Calculated properties

The band of the antisymmetric C-H stretch of CH2 bonded to C and Zn (mixed with the antisymmetric C-H stretch of CH3 bonded to C; one mode per cell) at the reacting site before the step ZnEt* → Zn* + Et* (earlier: ZnEt2 dissociates at its bond to Et) on Ir(111) (clean) (cell area 1.0 nm²) was studied in DFT (PBEsol) (remark: such values missed their lab check in r2SCAN+rVV10), where its harmonic vibrational frequency equals 3023 cm^-1.
The (Hᵢ–Cd_In) defect complex in cubic indium phosphide [F4̄3m] (charge 0, C3v symmetry, local vibrational mode: the 3rd highest of 3 found about its light atoms, mostly of atoms other than the defect's H, in a phonon gap) was studied in PBEsol at r2SCAN's lattice (remark: its lab check passed, but had no case like this), where its harmonic frequency calculated in the 64-atom host supercell with one k-point equals 217 cm^-1.
Within r2SCAN+rVV10, the band of the bend of OH bonded to Ga (one mode per cell) at the reacting site after the step O-SnMe3* + H2O → O-SnMe2(OH)* + CH4 (earlier: SnMe4 binds at O-H and loses Me as CH4) on a-InGaZnO₄ with 6.9 surface OH sites per nm² (cell area 1.2 nm²) (remark: such values missed their lab check in r2SCAN+rVV10; one small patch, and a learned potential made the glass; the product may have lower forms) is found to have a harmonic vibrational frequency of 1019 cm^-1 and a harmonic frequency ω of the deuterated analog (D for H) of 750 cm^-1.
The band of the antisymmetric Ge-O stretch of OH bonded to Ge (one mode per cell) at the reacting site after the step Ge-O-H* + HfCl4 → Ge-O-HfCl3* + HCl (earlier: GeCl4 binds at O-H and loses Cl as HCl, then H2O replaces the grafted group's Cl with OH, releasing HCl (three times)) on α-cristobalite SiO2(101) with 4.9 single silanols per nm² (1.6 nm² cell) was studied in r2SCAN+rVV10 (remark: such values missed their lab check in r2SCAN+rVV10; the product may have lower forms), where its harmonic vibrational frequency equals 780 cm^-1.
Al on C's site next to N on C's site in C [Fd-3m] (charge -2, Cs symmetry, local vibrational mode: the only one) was studied in RPBE at r2SCAN's lattice, where its harmonic frequency calculated in the 96-atom host supercell with one k-point equals 1516 cm^-1.
Within r2SCAN+rVV10, the band of the rock of CH3 bonded to Si (mixed with the antisymmetric Si-C stretch of CH3 bonded to Si; the 2nd highest in wavenumber of 3 such; 2 modes per cell) at the reacting site after the step O-H* + SiMe3(NMe2) → O-SiMe3* + HNMe2 on (110) face of GaAs whose topmost Ga atoms each carry one OH and whose topmost As atoms each carry one H (cell area 1.4 nm²) (remark: the product may have lower forms) is found to have an intensity-weighted ⟨ν̃_harm⟩ of 751 cm^-1 and a harmonic frequency ω of the deuterated analog (D for H) of 615 cm^-1.
Within HSE06 at r2SCAN's lattice, the (Hᵢ–Ti_Hf) defect complex in ferroelectric orthorhombic hafnium oxide (charge +2, C1 symmetry, local vibrational mode: the 2nd highest of 3, a bend or wag of H across its bond to O) is found to have a harmonic frequency of 992 cm^-1.
Within rev-vdW-DF2, the band of the Ru-C stretch of CH bonded to two C and Ru (mixed with the skeletal bend at CH bonded to two C and Ru; one mode per cell) at the reacting site after the step Ru(chd)(CO)3 → Ru(chd)(CO)2* + CO (chd = 1,3-cyclohexadiene) on β-Si₃N₄(0001) with 6.0 NH₂/nm² and 6.0 NH/nm² (cell area 1.5 nm²) (remark: such values missed their lab check in r2SCAN+rVV10; the product may have lower forms) is found to have a harmonic vibrational frequency of 434 cm^-1.